According to r2SCAN-D4/SMD//B3LYP-D4, the oxidative attack of H2O2 on the Zn–Te bond of the Zn(OH)(H2O)2–TeH cluster model of ZnTe in water (3 further explicit waters, etchant at 1 mol/L, an alternative to the lowest path found, one-step oxidation) (remark: this method missed its lab check; the metal has fewer neighbors than in many solids, so may react far more easily than its film; the metal may hold too few waters; ωB97M-V's barriers on metals are below measured ones) has an effective activation Gibbs energy at 25 °C (maximum rise above the lowest preceding minimum, reactants included) of 37.3 kJ/mol. According to r2SCAN+rVV10, AlN in the NaCl (B1) structure containing 16.7% boron and 16.7% lutetium on the metal sites (stress-free, one quasi-random Al32B8Lu8N48 cell) (remark: not checked against measurements) has an a-axis lattice constant of 4.229 Å. According to rev-vdW-DF2, the elementary step CH3CH(CH3)OH* → CH3CH(CH2)OH* + H* on O-covered Ru(0001) with 9.8 preadsorbed O atoms per nm² (1.02 nm² cell) (remark: this method missed its lab check on clean surfaces' barriers; the barrier may be too high, as the path starts above the reactants' lowest state) has an activation energy from the adsorbed reactant of 0.99 eV and a ΔΔE_TS (covered − clean, each vs. gas phase) of 0.07 eV. According to r2SCAN+rVV10, the reaction Si3H8(g) → Si2H5* + SiH3* (dissociative adsorption; Si2H5 goes to the Ge atom and SiH3 to the Sn atom) at the two atoms of one dimer (bare Ge and bare Sn) on Ge(001)-(2×1) with all other surface sites capped by H (2.56 nm² cell) (remark: not checked against measurements) has an adsorption energy before reaction, E(adsorbed) − E(separated) of -0.59 eV and a product energy referenced to the separated reactants, at the energetically preferred site found of -1.94 eV. At the PBEsol on r2SCAN geometries level, solute Ti atoms in Ir1 Si1 (Pnma) (rich limits set by the pure elements or spontaneous vacancies, ignoring other compounds) (remark: not checked against measurements) shows an activation energy for interstitial diffusion at equilibrium under Ir-rich conditions, referenced to the most stable site of 3.27 eV and an activation energy for interstitial diffusion at equilibrium under Si-rich conditions, referenced to the most stable site of 3.99 eV. According to PBE0-D3(BJ)/SMD//B3LYP-D4, acidic Si–O hydrolysis (cluster: Si(CH3)(OH)2-OSiH3, model for: low-k SiCOH, etchant: aq. H3O⁺) (2 further explicit waters, etchant at 1 mol/L, associative path) (remark: this method missed its lab check; probably too high, as the hydronium must stay beside the bond) has a complexation free energy at 25 °C (reactant complex minus separated reactants) of 14.3 kJ/mol, a first transition-state free energy with respect to infinitely separated reactants (silicon–oxygen bond formation and hydrogen transfer, 25 °C) of 84.5 kJ/mol, a G(adduct intermediate) − G(separated reactants) at 25 °C of 77.2 kJ/mol, a G(TS2) − G(separated reactants) for Si–O bond breaking with H transfer at 25 °C of 88.5 kJ/mol and a ΔG of the product complex vs. separated reactants (25 °C) of 41.1 kJ/mol. At the r2SCAN on HSE06 geometries level, interstitial Ni (Ni_{i}) in α-Al2O3 (charge -1, spin 1/2, about C1 symmetry, nucleus: Ni with 3 O at 1.97 to 2.22 Å and 4 Al at 2.18 to 2.28 Å, part of the defect and with the most spin) (remark: not checked against measurements; this charge is never the stable one) shows a nickel-61 quadrupolar coupling constant C_Q of 24.7 MHz. At the r2SCAN meta-GGA level, a Sn-on-Mo substitution (Sn_{Mo}) in Al1 Mo3 (Pm-3n) (rich limits set by the pure elements or spontaneous vacancies, ignoring other compounds) (remark: not checked against measurements) shows a dissolution energy of Sn from bulk Sn (Mo-rich) of 2.18 eV and a dissolution energy of Sn from bulk Sn (Al-rich) of 1.84 eV.